Calculated properties

- Cs2H2F [No. 12]: r2SCAN+rVV10 nearest-neighbour H–H distance 0.77 Å, nearest-neighbour Cs–F distance 2.91 Å
- ScPt2In [Cmcm]: r2SCAN meta-GGA C_abs/V of a small sphere in water (400–700 nm) 20 μm²/μm³, C_abs/V of a small sphere in water (700–1350 nm) 5.0 μm²/μm³
- Au5Pt4 [No. 139]: r2SCAN meta-GGA modulus of elasticity in shear 33.0 GPa, Young's modulus 93.7 GPa, Poisson coefficient 0.42, ρ 19.8 g/cm3, bulk modulus 198 GPa, universal elastic anisotropy (A_U) 1.7
- AuK2At [No. 11]: r2SCAN+rVV10 m_e* 0.56 m_0
- ScBa3As3 [No. 14]: r2SCAN+rVV10 nearest-neighbour Sc–As distance 2.61 Å, nearest-neighbour Ba–As distance 3.16 Å
- C10H10N2NaO4ReS2 [P-1]: r2SCAN+rVV10 cell volume per atom 10.6 Å3/atom
- lithium magnesium alanate (LiMgAl3H12) [No. 14]: r2SCAN shifted to the HSE06 gap refractive index n (λ → ∞) 1.65, high-frequency dielectric constant 2.72, index of refraction at 589 nm 1.68, double refraction at long wavelengths 0.004, double refraction for 589 nm light 0.005, Abbe number 29
- SnCuSbSe3 [No. 11]: r2SCAN+rVV10 cell volume per atom 24.5 Å3/atom
- AlPdNiF6 [No. 15]: r2SCAN+U single-crystal elastic constant C44 13.4 GPa, single-crystal elastic constant C55 12.9 GPa, single-crystal elastic constant C66 27.8 GPa, single-crystal elastic constant C15 6.5 GPa, single-crystal elastic constant C25 -2.2 GPa, single-crystal elastic constant C35 5.3 GPa
- Ba2CaB2O6 [No. 12]: HSE06 hybrid DFT calculated energy band gap 5.89 eV
- MgMn3O13P3 [No. 11]: r2SCAN+U single-crystal elastic constant C44 51.9 GPa, single-crystal elastic constant C55 30.9 GPa, single-crystal elastic constant C66 51.6 GPa, single-crystal elastic constant C15 11.9 GPa, single-crystal elastic constant C25 -4.7 GPa, single-crystal elastic constant C35 -4.9 GPa
- ScRbP2S6 [No. 43]: r2SCAN+rVV10 m*_h,∥c 2.4 m_0, m_h* (∥ b) 3.3 m_0, a-axis hole effective mass 5.5 m_0
- Au4CaSi [No. 63]: r2SCAN meta-GGA electric field gradient V_zz at Ca -0.73 ×10²¹ V/m², EFG asymmetry parameter η at the Ca site 0.59, Ca quadrupolar coupling magnitude 0.721 MHz, highest ν_NQR(Ca) 0.149 MHz, electric field gradient V_zz at Si 1.17 ×10²¹ V/m², EFG asymmetry parameter η at the Si site 0.60
- Fe3Sb4O6F6 [R3m]: r2SCAN+U ab-plane effective electron mass 0.61 m_0, electron effective mass along [001] 0.60 m_0
- Y4CTe [No. 15]: r2SCAN meta-GGA 4d orbital population per Y atom (occupied states) 2.0, 2p orbital population per C atom (occupied states) 3.3, normalized first moment of the occupied C 2p projected density of states about E_F -2.26 eV, 5s orbital population per Te atom (occupied states) 1.6, normalized first moment of the occupied Te 5s projected density of states about E_F -12.47 eV, 5p orbital population per Te atom (occupied states) 4.5
- Li2ZnSiTe4 [I-4]: r2SCAN+rVV10 ΔE_hull 3 meV/atom, atomisation energy per atom 3.08 eV per atom, ρ 4.45 g/cm3, formation energy with SOC -0.604 eV per atom
- Nb2HfSi2 [No. 127]: r2SCAN meta-GGA electric field gradient V_zz at Hf -8.10 ×10²¹ V/m², EFG asymmetry parameter η at the Hf site 0.00, Hf quadrupolar coupling magnitude 660 MHz, highest ν_NQR(Hf) 141 MHz, electric field gradient V_zz at Nb 1.86 ×10²¹ V/m², EFG asymmetry parameter η at the Nb site 0.86
- RhV2Ge [No. 11]: r2SCAN meta-GGA plasma energy ħω_p 3.21 eV, root mean square (RMS) electron velocity on the Fermi surface 2.69 ×10⁵ m/s, product of resistivity and mean free path 14.5 ×10⁻¹⁶ Ω m², lowest Drude plasma frequency 2.77 eV, max. plasma freq. 3.63 eV, resistivity–mean free path product along the best axis 12.6 ×10⁻¹⁶ Ω m²
- NaLiMn2Br6 [R3]: r2SCAN+U+rVV10 electron effective mass m_n* (density of states) 2.9 m_0, effective DOS N_c (T = 300 K) 1.3e+20 per cm³, energy difference from the first conduction band to the next with the same spin 0.28 eV, exchange splitting between the conduction band minima of the two spin channels 0.02 eV, hole effective mass 3.5 m_0, density of states effective mass of holes 7.1 m_0
- Ir2La2AsPO2 [No. 99]: r2SCAN meta-GGA interband contribution to ε_2 at 3 eV 8.6, interband contribution to ε_2 at 5 eV 6.0
- SnPd6Ca [No. 187]: r2SCAN meta-GGA unscreened free-carrier plasma energy ħω_p 3.03 eV, lowest bare plasma energy over all polarisations 2.76 eV, position of the lowest plasmon resonance 8.34 eV, localised surface plasmon Q factor (−ε_1/ε_2) for 633 nm light 0.43, solar absorptance α_s (opaque) 38 %, daylight transmittance of a 10 nm film 28 %
- Sr2Cu3AuSn4 [P-4m2]: r2SCAN meta-GGA unscreened free-carrier plasma energy ħω_p 5.57 eV, lowest bare plasma energy over all polarisations 4.62 eV, position of the lowest plasmon resonance 11.84 eV, localised surface plasmon Q factor (−ε_1/ε_2) for 633 nm light 0.76, solar absorptance α_s (opaque) 36 %, daylight transmittance of a 10 nm film 44 %
- strontium aluminate (SrAl2O4) [No. 178]: r2SCAN meta-GGA m_e* 0.45 m_0
- PtY4Se3 [No. 139]: r2SCAN meta-GGA plasma energy ħω_p 2.66 eV, root mean square (RMS) electron velocity on the Fermi surface 3.26 ×10⁵ m/s, product of resistivity and mean free path 25.1 ×10⁻¹⁶ Ω m², lowest Drude plasma frequency 2.10 eV, max. plasma freq. 2.90 eV, resistivity–mean free path product along the best axis 22.2 ×10⁻¹⁶ Ω m²